According to RPA, on RPBE's structures, the ordered Zr$_{0.5}$Ti$_{0.5}$N(10$\bar{1}$4) surface [R$\bar{3}$m] (sites: 2) has a RPA adsorption energy of CO of -0.54 eV.

According to RPA, on RPBE's structures, the C3 Ta2 Zr2(0001) surface [R$\bar{3}$m] (sites: 2) has a RPA adsorption energy of CO of -2.21 eV.

According to RPA, on RPBE's structures, the Al1 As1 Se1 Zn1(11$\bar{2}$0) surface [R3m] (sites: 1) (remark: relaxed again to a volume 10% larger than its try's) has a RPA adsorption energy of CO of -0.28 eV.

At the RPA, on RPBE's structures level, the Ge2 Ir1(111) surface [Fm$\bar{3}$m] (sites: 2) shows a RPA adsorption energy of CO of -0.94 eV.